Q: What does r2SCAN give for Mn3Fe3Pt2Ni2 (P4mm) (at 3 GPa)?
A: The near-Fermi-level density of states (DOS, window half-width ≈ 0.2 eV) is 0.620 states/eV per atom, the spin polarisation of the electronic states near the Fermi level is -18.90 % and the maximum spin magnetic moment on a single atom is 3.798 μB.

Task: estimate the LDA result for N2 Se1 Sn4 Te1 (P-6m2, #187) (remark: doubtful).
Answer: near-Fermi-level density of states (DOS, window half-width ≈ 0.2 eV) 0.398 states/eV per atom

Task: estimate the r²SCAN-L result for Cr1 F3 (Pm-3m, #221).
Answer: near-Fermi-level density of states (DOS, window half-width ≈ 0.2 eV) 0.734 states/eV per atom, avg. Fermi velocity vF 1.836 10⁵ m/s, spin polarisation of the electronic states near the Fermi level 90.70 % and maximum spin magnetic moment on a single atom 3.195 μB
Experiment gives Cr1 F3 (rhombohedral VF3 type, R-3c) an ordered moment of 3 μB (for Cr, neutron diffraction).

Task: estimate the r2SCAN result for Sr2CoO2ClI (I4mm).
Answer: near-Fermi-level density of states (DOS, window half-width ≈ 0.2 eV) 0.085 states/eV per atom, spin polarisation of the electronic states near the Fermi level -30.72 % and maximum spin magnetic moment on a single atom 2.503 μB